Formula  System  Method  Remark  Result
amorphous Ga-Zn oxide (Ga:Zn = 1:2)  O atom (of a hydroxyl; neighbours Zn at 2.02 Å (which has 4 O), Zn at 2.05 Å (5 O); H at 0.971 Å; 0.97 Å from the defect) at an O vacancy holding two H (charge +2; as one H on metal and a hydroxyl; the missing O was bonded to 1 Ga and 3 Zn; nearest metals Ga at 1.9 Å, Zn at 1.9 Å, Zn at 2.1 Å, Zn at 2.8 Å and Zn at 3.3 Å)  HSE06 ΔSCF on r2SCAN geometries  a learned potential made the glass; without the cell's charged background, about 0.2 eV higher per unit of positive charge  O 1s core-level binding energy shift relative to the O average in the defect-free film 0.81 eV
amorphous Ga2O3 (a-Ga2O3)  O atom (bonded to 3 Ga; 3.97 Å from the defect) at interstitial H (charge -1; as H on metal; nearest metals Ga at 1.6 Å, Ga at 2.1 Å, Ga at 2.8 Å, Ga at 2.8 Å and Ga at 3.5 Å)  r2SCAN  such values missed their lab check; a learned potential made the glass; usually not the lowest form at this charge  ¹⁷O quadrupole coupling constant (C_Q) 6.61 MHz; EFG asymmetry parameter η 0.20
clean Al(111)  surface Al atom (bonded to 9 Al, and to Mo of the adsorbate; 1.5 Å below the adsorbate-free surface's top heavy atom) beside the adsorbed product of the step MoCl4* → MoCl3* + Cl* (earlier: MoCl5 dissociates at its bond to Cl), coverage 0.91 per nm²  r2SCAN ΔSCF on r2SCAN+rVV10 geometries  its lab check passed, but had no case like this; the product may have lower forms  Al 2p3/2 binding energy (referenced to the Fermi level, calibrated to one measured line) 72.67 eV; Al 2p3/2 BE shift from the substrate signal 0.02 eV; initial-state Al 2p3/2 chemical shift referenced to the substrate signal 0.08 eV; Al 2p3/2 XPS shift due to final-state effects, measured from the substrate's own peak -0.06 eV
La–Y co-doped polar o-phase ZrO2 (Pca2_1) with La on 3.12% and Y on 3.12% of cation sites, compensated by vacancies on 1.56% of O sites  stress-free, one quasi-random Zr30LaYO63 cell, uniform polarization reversal through the tetragonal structure  PBEsol  the same calculation in r2SCAN+rVV10 missed its lab check; real films switch at far lower fields  intrinsic coercive field from the maximum slope of the switching path, forward 8.2 MV/cm; Ec (intrinsic, max. path slope, backward) 5.0 MV/cm